Simulation summary

With LAK on r²SCAN geometries, we obtain for the P63mc phase of ZnO incorporating 1.2×10²¹ Cd atoms per cm³ in place of 2.78% of its Zn atoms (periodic array of neutral dopants, at the undoped r2SCAN lattice, no spin-orbit coupling) (remark: the same calculation in HSE06 missed its lab check) a calculated doping-induced band gap change between the host-like band edges of -0.049 eV.

Calculations on Sn-doped In2O3 (Ia-3, 6.25% of In sites substituted, 1.9×10²¹ cm⁻³) (periodic array of neutral dopants, site beside 6 O, at the undoped r2SCAN lattice, site symmetry -3, no spin-orbit coupling) with LAK on r²SCAN geometries (remark: the same calculation in HSE06 missed its lab check; another form is close in energy, and other methods may prefer it) yield a calculated doping-induced band gap change between the host-like band edges of -0.060 eV.